First-principles data

rubidium oxide (P6₃/mmc, No. 194) was studied in hybrid DFT (HSE06) (remark: doubtful: it includes the strain energy of another functional's geometry), where its formation energy equals -0.86 eV per atom. As measured, Rb2O (antifluorite, Fm-3m) has a formation enthalpy of -330 kJ/mol (298 K).
Within PET-OMat-S (machine-learned potential), ordered MgIn₀.₇₅Ga₀.₂₅ (P4/mmm, No. 123) is found to have a formation energy of -0.11 eV per atom.
K₃NbO₄ (Imm2, No. 44) was studied in DFT (LDA), where its formation energy equals -2.50 eV per atom.
Within hybrid DFT (HSE06), MoPt3 (I4/mmm) is found to have a formation energy of -0.31 eV per atom.
Within DFT (r2SCAN), TaB2 (Pmmn) is found to have a formation energy of -0.33 eV per atom. When TaB2 (P6/mmm) is measured, the formation enthalpy is -50.2 kcal/mol.
CaCo₃B (Pm3̄m, No. 221) was studied in DFT (PBEsol), where its formation energy equals 0.02 eV per atom.
Within DFT (PBEsol), Cr₃N (P6₃22, No. 182) is found to have a formation energy of -0.37 eV per atom.
TiV₂Ru (Immm, No. 71) was studied in r2SCAN+rVV10, where its formation energy equals -0.41 eV per atom.
ordered In₀.₆Ga₀.₄P (R3m, No. 160) was studied in SG4 (remark: doubtful: it includes the strain energy of another functional's geometry), where its formation energy equals -0.20 eV per atom.
AlGa₂P₂Sb (Cm, No. 8) was studied in DFT (r2SCAN), where its formation energy equals -0.44 eV per atom.
Within DFT (PBEsol), In₅AlP₆ (Pmm2, No. 25) is found to have a formation energy of -0.26 eV per atom.
Ti₂GaN (R3̄m, No. 166) was studied in r2SCAN+rVV10, where its formation energy equals -1.33 eV per atom.
Within DFT (r2SCAN), dichromium boride (I4/mcm, No. 140) is found to have a formation energy of -0.22 eV per atom.
Within DFT (r2SCAN), ScTaP₂ (P4/mmm, No. 123) is found to have a formation energy of -1.11 eV per atom.
Within hybrid DFT (HSE06), LiTiPdAl (F4̄3m, No. 216) (remark: doubtful: it includes the strain energy of another functional's geometry) is found to have a formation energy of -0.66 eV per atom.
Within DFT (LDA), SrSiN2 (I-42d) is found to have a formation energy of -1.54 eV per atom.